1. amorphous In-Zn-O with In:Zn = 1:3, Zn atom (bonded to 3 O; to 4 O without the defect; 2.26 Å from the defect) at an O vacancy holding one H (charge -1; as H on metal; the missing O was bonded to 1 In and 3 Zn; nearest metals Zn at 1.5 Å, Zn at 1.9 Å, In at 2.2 Å, Zn at 2.7 Å and Zn at 2.9 Å): r²SCAN (remark: such values missed their lab check; a learned potential made the glass; it may ionize in a larger cell; metals trap two of the electrons, and in HSE06 such forms are almost never as stable as charge +1) nuclear quadrupole coupling constant C_Q of ⁶⁷Zn 45.1 MHz, η (EFG) 0.56
2. amorphous In-Ga-Zn oxide (In:Ga:Zn = 1:3:2), Zn atom (bonded to 4 O at 1.93 to 2.01 Å), defect-free, quenched sample 6: LAK on r2SCAN geometries (remark: such values missed their lab check; a learned potential made the glass) nuclear quadrupole coupling constant C_Q of ⁶⁷Zn 13.4 MHz
3. amorphous In-Zn-O with In:Zn = 1:2, Zn atom (bonded to 3 O; 3.89 Å from the defect) at an O vacancy (charge 0; the missing O was bonded to 2 In and 1 Zn; nearest metals Zn at 1.6 Å, In at 1.7 Å, In at 1.8 Å, In at 3.3 Å and Zn at 3.6 Å): LAK on r2SCAN geometries (remark: such values missed their lab check; a learned potential made the glass) nuclear quadrupole coupling constant C_Q of ⁶⁷Zn 52.3 MHz
4. amorphous In-Zn-O with In:Zn = 1:5, Zn atom (bonded to 4 O; 3.93 Å from the defect) at interstitial H (charge -1; as H on metal; nearest metals Zn at 1.7 Å, Zn at 1.7 Å, Zn at 2.9 Å, Zn at 3.1 Å and Zn at 3.2 Å): LAK on r2SCAN geometries (remark: such values missed their lab check; a learned potential made the glass; usually not the lowest form at this charge) nuclear quadrupole coupling constant C_Q of ⁶⁷Zn 19.4 MHz
5. amorphous Ga-Zn-O with Ga:Zn = 1:1, Zn atom (bonded to 4 O; 3.84 Å from the defect) at an O vacancy holding one H (charge +1; as H on metal; the missing O was bonded to 2 Ga and 1 Zn; nearest metals Ga at 1.8 Å, Ga at 2.7 Å, Zn at 3.0 Å, Zn at 3.5 Å and Ga at 3.6 Å): LAK on r2SCAN geometries (remark: such values missed their lab check; a learned potential made the glass) nuclear quadrupole coupling constant C_Q of ⁶⁷Zn 19.7 MHz
6. amorphous In-Ga-Zn oxide (In:Ga:Zn = 1:3:6), Zn atom (bonded to 4 O at 1.93 to 2.05 Å), defect-free, quenched sample 8: r2SCAN with semicore states (remark: such values missed their lab check; a learned potential made the glass) nuclear quadrupole coupling constant C_Q of ⁶⁷Zn -18.7 MHz
7. amorphous In-Zn-O with In:Zn = 1:1, Zn atom (neighbours O at 1.97, 2.04 and 2.04 Å; H at 1.58 Å; nearest metal Zn at 2.76 Å; 1.58 Å from the defect) at an O vacancy holding one H (charge -1; as H on metal; the missing O was bonded to 1 In and 2 Zn; nearest metals Zn at 1.8 Å, In at 2.4 Å, Zn at 2.4 Å, In at 3.4 Å and Zn at 3.7 Å): HSE06 on r2SCAN geometries (remark: such values missed their lab check; a learned potential made the glass; it may ionize in a larger cell; metals trap two of the electrons, and in HSE06 such forms are almost never as stable as charge +1) nuclear quadrupole coupling constant C_Q of ⁶⁷Zn -25.1 MHz, η (EFG) 0.07
8. amorphous Ga-Zn-O with Ga:Zn = 1:5, Zn atom (bonded to 3 O and 1 H; to 3 O without the defect; 1.73 Å from the defect) at an O vacancy holding one H (charge -1; as H on metal; the missing O was bonded to 4 Zn; nearest metals Zn at 1.6 Å, Zn at 1.7 Å, Zn at 1.7 Å, Zn at 2.2 Å and Zn at 3.5 Å): r²SCAN (remark: such values missed their lab check; a learned potential made the glass; metals trap two of the electrons, and in HSE06 such forms are almost never as stable as charge +1) nuclear quadrupole coupling constant C_Q of ⁶⁷Zn -17.5 MHz, η (EFG) 0.89
9. amorphous In-Ga-Zn oxide (In:Ga:Zn = 1:1:4), Zn atom (bonded to 4 O at 1.94 to 2.02 Å) (the lower in coupling of 2 such), defect-free, quenched sample 6: LAK on r2SCAN geometries (remark: such values missed their lab check; a learned potential made the glass; the sign means little, as η is near 1) nuclear quadrupole coupling constant C_Q of ⁶⁷Zn -12.2 MHz
10. amorphous In-Ga-Zn-O (In:Ga:Zn = 3:1:1), Zn atom (bonded to 4 O; 3.06 Å from the defect) at an O vacancy (charge +2; the missing O was bonded to 2 In and 2 Zn; nearest metals Zn at 2.1 Å, In at 2.2 Å, In at 2.4 Å, Zn at 3.1 Å and In at 3.8 Å): r²SCAN (remark: such values missed their lab check; a learned potential made the glass) nuclear quadrupole coupling constant C_Q of ⁶⁷Zn -18.7 MHz, η (EFG) 0.40
11. amorphous InGaZnO$_{4}$ quenched at 3 K/ps, Zn atom (bonded to 4 O; 3.03 Å from the defect) at an O vacancy (charge +2; the missing O was bonded to 1 Ga and 2 Zn; nearest metals Zn at 2.2 Å, Ga at 2.7 Å, Zn at 2.8 Å, Zn at 3.0 Å and Ga at 3.5 Å): r²SCAN (remark: such values missed their lab check; a learned potential made the glass; includes a lasting rearrangement of the glass) nuclear quadrupole coupling constant C_Q of ⁶⁷Zn 28.8 MHz, η (EFG) 0.13
12. amorphous Ga-Zn oxide (Ga:Zn = 2:1), Zn atom (bonded to 4 O; 3.89 Å from the defect) at interstitial H (charge -1; as H on metal; nearest metals Ga at 1.5 Å, Zn at 2.4 Å, Ga at 2.5 Å, Ga at 2.9 Å and Ga at 3.3 Å): LAK on r2SCAN geometries (remark: such values missed their lab check; a learned potential made the glass; usually not the lowest form at this charge) nuclear quadrupole coupling constant C_Q of ⁶⁷Zn 23.8 MHz